First-principles data

F12 Mg1 Si2 Sr1 in No. 147 was studied in G0W0 with the Bethe-Salpeter equation (from r2SCAN), where its calculated G0W0+BSE optical gap equals 11.54 eV, its lowest direct excitonic transition energy from G₀W₀ and the Bethe–Salpeter equation equals 11.58 eV and its calculated excitonic binding energy entering the optical bandgap equals 1.64 eV.
Ge1 Mg2 S4 in No. 62 was studied in G0W0 with the Bethe-Salpeter equation (from r2SCAN) (remark: estimated for the indirect exciton, with the direct one at 3.98 eV), where its calculated G0W0+BSE optical gap equals 3.85 eV.